Simulation summary

1T-vanadium diselenide, (0001) biaxial strain, ε = -0.8%; r2SCAN+D3(BJ); lowest ω_opt(Γ) (< 0 if imaginary) 129.5 cm-1
Ga4AlBN2As4 (Cm); TM; mean density of states in a window of roughly ±0.4 eV centred on E_F 0.080 states/eV per atom